Calculated properties

ZrO2 in P42/nmc, interstitial Al / DD-RSH-CAM (remark: a lower state may be missing; this method missed its lab check) / transition level ε(+1/+3) measured from the VBM: 5.66 eV / transition level ε(+1/+3) measured down from the CBM: 1.01 eV
gas-phase ion-pair formation e⁻ + iPrOH → CH3CH(CH2)OH⁺ (rearranged) + H⁻ + e⁻, parent molecule: isopropanol / B2GP-PLYP-D3(BJ)//ωB97X-D3(BJ) (remark: not checked against measurements) / Eth (thermochemical, 0 K): 9.48 eV
InGaZnO₄ quenched into the amorphous state at 3 K ps⁻¹, H atom (neighbours Ga at 1.53 Å (which has 3 O); nearest O at 2.53 and 2.57 Å) at an O vacancy holding one H (charge -1; as H on metal; the missing O was bonded to 1 In and 2 Ga; nearest metals Ga at 1.6 Å, In at 1.6 Å, Ga at 2.2 Å, In at 3.1 Å and Ga at 3.6 Å) / LAK on r2SCAN geometries (remark: such values missed their lab check, which had only other elements; a learned potential made the glass; metals trap two of the electrons, and in HSE06 such forms are almost never as stable as charge +1) / C_Q(²H): 0.093 MHz / EFG asymmetry parameter η: 0.02
pristine (0001) facet of β-phase Si₃N₄, etch step *Si + *NH2 + HF(g) → *Si-F + NH3(g) (HF turning NH2 into NH3; once the site has reacted with 2 HF), periodic slab with a lateral area of 1.50 nm² / RPBE//r2SCAN+rVV10 (remark: not checked against measurements; the surface is metastable, as it has a lower form) / energy of adsorption before reaction (negative = favourable): -0.32 eV
Si(111) surface whose outermost atoms are each bonded to one terminal H, ordered monolayer of the alkene C14H12 (Si-H* + R-CH=CH2 → Si-CH2CH2R*, R = biphenyl-4-yl), coverage 5.21 molecules nm⁻², 2 per surface cell / rev-vdW-DF2 (remark: not checked against measurements) / energy of reaction per attached molecule starting from the unfunctionalised substrate and the gas (negative if downhill): -1.66 eV / area-normalized reaction energy with respect to the uncoated substrate and the vapor (negative values favorable): -8.7 eV/nm²
surface reaction CH₃OH(ads) + Cl(ads) → CH₃O(ads) + HCl(ads) on Rh(211) / harmonic transition-state theory on RPBE//rev-vdW-DF2 (remark: freeing the products takes more than this barrier; only an estimate, as no saddle converged; a reactant or product has no intact minimum) / log10 of the forward rate constant in site⁻¹ s⁻¹ at 200 °C and unit coverages: 0.7 / log10 of the forward rate constant in site⁻¹ s⁻¹ at 300 °C and unit coverages: 2.9 / log10 of the forward rate constant in site⁻¹ s⁻¹ at 400 °C and unit coverages: 4.5
amorphous indium gallium zinc oxide with an atomic ratio of In:Ga:Zn = 2:1:2, Zn atom (bonded to 4 O; 3.71 Å from the defect) at interstitial H (charge -1; as a hydroxyl; nearest metals Ga at 2.4 Å, Zn at 2.4 Å, Zn at 2.6 Å, Zn at 2.7 Å and Zn at 2.9 Å) / LAK on r2SCAN geometries (remark: such values missed their lab check; a learned potential made the glass; metals trap two of the electrons, and in HSE06 such forms are almost never as stable as charge +1; includes a lasting rearrangement of the glass) / ⁶⁷Zn C_Q: -9.7 MHz
Si2=N• dangling bond near the Si₃N₄/polar Al₀.₂₅Ga₀.₇₅N interfaces, 3.3 Å into the amorphous Si3N4 from interface 2, the N face, (000-1), of Al0.25Ga0.75N against Si3N4, total charge 0, reaction: N• + H2 → N-H + H / RPBE (remark: one path at one site in one model; the released atom ends up bonded, not free; the reactants have a lower arrangement; not checked against measurements) / energy of the initial state with respect to the neutral dangling bond plus free H₂: 1.06 eV
gas-phase ion-pair process e⁻ + GeCl(NH₂) → GeCl⁺ + NH₂⁻ + e⁻ / r2SCAN-D4//ωB97X-D3(BJ) (remark: not checked against measurements) / Eth (thermochemical, 0 K): 10.59 eV
monoclinic hafnium dioxide in #14, phosphorus-for-oxygen substitution, O sublattice position coordinated by 3 Hf atoms, mean separation 2.08 Å, total spin magnetization 0 μB (charge state +1), 1 μB (charge state 0) / HISS + one-dimensional multiphonon theory with HSE06 coupling (remark: it has rearranged away from the named sites; a lower electronic state was found; one charge is never the lowest (negative U); the carrier changes its orbital on the way; from an extrapolated curve; near or past the s-wave limit, so it only shows fast capture; such values missed their lab check badly, and real capture can be far faster) / electron capture cross section by direct multiphonon emission at 300 K for the defect in charge state +1: 1.7e-13 cm²
gas-phase dissociative electron attachment e⁻ + SiEtCl → SiCl + C2H5⁻ / PBE0-D3(BJ)//ωB97X-D3(BJ) (remark: not checked against measurements) / Eth (thermochemical, 0 K): 3.23 eV
unsupported 8-cation-layer (110) slab cleaved from ferroelectric o-Hf₀.₅Zr₀.₅O₂ (Pca21), polar axis [001], Hf planes alternating with Zr planes, O → 2 F substitution at a coverage of 2 per 37 Å² on each surface / one-shot HSE06 on r2SCAN+rVV10 orbitals and geometries (remark: this method missed its lab check; the k-mesh can miss a band edge) / IP (bulk VBM, average of both sides): 10.40 eV
cubic zirconium mononitride (ZrN) in #225, vacancy-mediated nickel diffusion, Zr sublattice, paired with V_Zr, rich limits at the elemental references or the onset of spontaneous vacancy formation, other compounds not considered / RPBE on r2SCAN geometries (remark: the same calculation in r2SCAN missed its lab check; diffusion in real samples may be far faster) / diffusion activation energy at the equilibrium vacancy concentration under Zr-rich conditions: 4.38 eV / diffusion activation energy at the equilibrium vacancy concentration under N-rich conditions: 2.41 eV
wurtzite Al0.83Sc0.17N with Y on 16.7% of the cation sites, stress-free, one quasi-random Al32Sc8Y8N48 cell / DFT (r2SCAN) (remark: the same calculation in r2SCAN+rVV10 missed its lab check) / electronic dielectric constant in the basal plane: 5.07 / ε∞ parallel to c: 5.20
overall reaction Ru(CH₂CHCHCH₂)(CO)₃(g) + 11 H₂O(g) → Ru(s) + 7 CO₂(g) + 14 H₂(g) / CCSD(T) with measured sublimation enthalpies / ΔH(298 K) of reaction: 3.53 eV
a regular Si-O bond near the interface of amorphous SiO2 on amorphous InGaZnO4 (model 2), 2.1 Å into the amorphous SiO2 from interface 1, total charge 0, reaction: Si-O + HCl → Si-Cl + H-O / DFT (r2SCAN) (remark: one path at one site in one model; may include a change elsewhere in the stack; only H's modes are counted, with one too many at the saddle; not checked against measurements) / zero-point energy contribution to the forward reaction barrier for hydrogen (¹H): 0.058 eV / zero-point energy correction to the forward activation energy, with deuterium: 0.041 eV / ΔE_ZPE,rev (H): -0.023 eV / ZPVE correction to the reverse reaction barrier with D: -0.016 eV / ZPE(final state) − ZPE(initial state), H isotope: 0.081 eV / zero-point energy correction to the reaction energy, with deuterium: 0.057 eV
clean TiN (100) facet, reaction MoO2Br2 → MoO2Br* + Br* at a full inhibitor layer of butanethiol (bound by BuSH → C4H9S* + ½ H2; 5.6 per nm²), lateral cell area: 1.78 nm² / r2SCAN+rVV10 (remark: not checked against measurements; other bonds change too; the inhibitors move aside, over an unknown barrier; the reference layer relaxed to a lower form) / reaction energy with the products still adsorbed, referenced to the separated reactants: -1.38 eV
hydrogen-terminated diamond (111) surface with one H on each surface C, gain peak (mostly the bend of CH bonded to three C) in the infrared difference spectrum (after less before, reacting groups only, field normal to the surface, 20 cm-1 line width) of the step C-H* + SiMe3(NMe2) → C-SiMe3* + HNMe2, lateral cell size 0.9 nm² / r2SCAN+rVV10 (remark: the product may have lower forms) / ω_harm: 1278 cm-1
decomposition of surface-bound BCl₃ to surface-bound BCl₂ and chlorine adatom on Mo(110) / harmonic transition-state theory on RPBE//rev-vdW-DF2 / base-10 logarithm of the forward reaction rate constant in s⁻¹ at 200 °C: 12.0 / base-10 logarithm of the forward reaction rate constant in s⁻¹ at 300 °C: 12.2 / base-10 logarithm of the forward reaction rate constant in s⁻¹ at 400 °C: 12.3 / common logarithm of the rate constant of the back reaction in s⁻¹ per site, at 300 °C and unit coverages: 4.5 / base-10 logarithm of the reactive sticking coefficient at 300 °C: 0.0
Al(CH₃)ClF on Al-terminated Al₃Ti(110) / r2SCAN+rVV10//rev-vdW-DF2 (remark: the same calculation in rev-vdW-DF2 missed its lab check on binding energies) / ΔG_ads (harmonic approximation, 200 °C, 10 Pa): -0.66 eV / ΔG_ads (harmonic approximation, 300 °C, 10 Pa): -0.39 eV / ΔG_ads (harmonic approximation, 400 °C, 10 Pa): -0.12 eV
the reaction MoH2Cp2* + H* → MoH2(Cp)* + CpH* on Si-terminated hexagonal MoSi2(10-11) / harmonic transition-state theory on RPBE//rev-vdW-DF2 (remark: DFT didn't follow the whole path) / log10 of the forward rate constant in site⁻¹ s⁻¹ at 200 °C and unit coverages: -3.2 / log10 of the forward rate constant in site⁻¹ s⁻¹ at 300 °C and unit coverages: -0.4 / log10 of the forward rate constant in site⁻¹ s⁻¹ at 400 °C and unit coverages: 1.6 / common logarithm of the rate constant of the back reaction in s⁻¹ per site, at 300 °C and unit coverages: -14.0
Si-rich hydrogenated amorphous silicon nitride (a-SiN:H, 13 at.% H, Si₅₂N₅₆H₁₆ supercell), reaction Si-N + NH3 → Si-NH2 + H-N of one molecule with one Si-N bond, at the saddle point of the reaction at a single typical 1.75 Å bond, target Si 4-fold coordinated by N, leaving N 3-fold by Si at 118° and 127° to the bond / r2SCAN+rVV10 (remark: the glass is a bond-switching model; the attacked bond doesn't fully break; a higher saddle may lie on the way) / imag. freq. (rest of host fixed): 553 cm-1 / Si–N distance for the scissile bond (attacked to departing atom): 2.12 Å / r(Si_attacked–N_molecule): 1.92 Å / N(molecule)–H(transferred) distance: 1.36 Å / separation between the departing nitrogen and the hydrogen being transferred: 1.17 Å
the gas-phase dissociation Ru(CO)4(PF3)⁻ → Ru(CO)4 + PF3⁻ / ωB97M-V//ωB97X-D3(BJ) (remark: not checked against measurements) / 0 K dissociation energy: 2.55 eV
amorphous indium gallium zinc oxide with an atomic ratio of In:Ga:Zn = 4:1:1, Zn atom (bonded to 4 O; 2.31 Å from the defect) at interstitial H (charge -1; as a hydroxyl; nearest metals Zn at 2.3 Å, Ga at 2.5 Å, In at 2.5 Å, Zn at 2.7 Å and Ga at 2.8 Å) / LAK on r2SCAN geometries (remark: such values missed their lab check; a learned potential made the glass; it may ionize in a larger cell; metals trap two of the electrons, and in HSE06 such forms are almost never as stable as charge +1) / ⁶⁷Zn C_Q: 21.5 MHz
3C-SiC crystal (F-43m) with 1.8×10²¹ gallium atoms per cubic centimeter incorporated on 3.7% of its carbon sites, periodically repeated neutral dopants, lattice constants fixed at the undoped r2SCAN values, no SOC / TASK on r2SCAN geometries (remark: not checked against measurements; the valence band edge is ill-defined) / calculated mean energy of the second-lowest majority-spin impurity band in the gap (above the valence band edge): 1.13 eV / calculated bottom of the second-lowest majority-spin impurity band in the gap (above the valence band edge): 0.74 eV / calculated top of the second-lowest majority-spin impurity band in the gap (above the valence band edge): 1.52 eV / filling of the second-lowest majority-spin impurity band in the gap: 97 % / share on Ga of the second-lowest majority-spin impurity band in the gap: 31 % / projection of the second-lowest majority-spin in-gap impurity band onto the atoms adjacent to Ga: 24 %
polar orthorhombic (Pca21) ZrO2 with Sc on 6.25% of the cation sites and compensating vacancies on 1.56% of the O sites, clamped to the polar phase's (001) plane at -3% biaxial strain, in its own lowest orientation, one quasi-random Zr30Sc2O63 cell / DFT (r2SCAN) (remark: not checked against measurements) / shortest pseudocubic lattice parameter: 4.919 Å / bpc (apc ≤ bpc ≤ cpc): 5.118 Å / maximum pseudocubic lattice parameter: 5.337 Å
gaseous GeCl3(OCH2CF3), name: trichloro(2,2,2-trifluoroethoxy)germane / PBE0-D3(BJ)//ωB97X-D3(BJ) (remark: not checked against measurements) / VIE: 11.15 eV / AIE: 10.48 eV / EA (vertical): 0.48 eV / adiabatic electron affinity (AEA): 2.03 eV / vertical electron detachment energy of the anion: 3.71 eV
Si-Si bond cleavage in SiH₂(OH)-SiH(SiH₃)₂ (a cluster model of silicon) by HF in aqueous solution, 3 extra explicit H2O, [etchant] = 1 M, associative pathway / ωB97M-V/C-PCM//B3LYP-D4 (remark: this method missed its lab check) / ΔG(separated reactants → reactant complex) at 25 °C: 23.8 kJ/mol / first transition-state free energy with respect to infinitely separated reactants (silicon–fluorine bond formation and hydrogen transfer, 25 °C): 63.9 kJ/mol / ΔG(INT1, adduct) at 25 °C relative to separated reactants: 59.1 kJ/mol / relative Gibbs energy of TS2 (Si-Si cleavage, 25 °C, separated reactants = 0): 77.1 kJ/mol / second-intermediate free energy referenced to the free reactants (bond broken, entering group bonded to the centre, 25 °C): 62.0 kJ/mol / ΔG(TS3, 3 H transfers) vs. separated reactants at 25 °C: 74.2 kJ/mol
Cl dopant at the O site of amorphous In-Ga-O with cation ratio In:Ga = 1:2, at an O site originally bonded to Ga at 1.79 Å, Ga at 1.83 Å, Fermi level at the conduction band minimum, against ½Cl2 and ½O2 / hybrid DFT (HSE06) (remark: a learned potential made the glass; not checked against measurements; one site in one model) / formation energy at charge +1: 2.72 eV / formation energy at charge -1: 3.01 eV
two-atom system of uncharged B and Ir in free space, pair energy minus the sum of the isolated-atom energies, lowest state found / scalar-relativistic r2SCAN (remark: not checked against measurements; lacks spin-orbit coupling, which matters here) / interatomic potential energy U(r) at r = 0.7 Å: 192.7 eV / interatomic potential energy U(r) at r = 0.8 Å: 112.2 eV / interatomic potential energy U(r) at r = 0.9 Å: 64.45 eV / interatomic potential energy U(r) at r = 1 Å: 35.53 eV / interatomic potential energy U(r) at r = 1.1 Å: 18.34 eV / interatomic potential energy U(r) at r = 1.2 Å: 8.018 eV
zinc-blende gallium(III) arsenide, tellurium-for-arsenic substitution, charge state +1 / DFT (r2SCAN) / Te displacement from the ideal lattice site: 0.00 Å
Co(0001) with adsorbed CH₃CHO / RPBE//rev-vdW-DF2 (remark: the same calculation in rev-vdW-DF2 missed its lab check) / adsorption energy ΔE_ads (exothermic negative): 0.06 eV / energy of formation from CH₄(g), H₂O(g) and H₂(g): 2.76 eV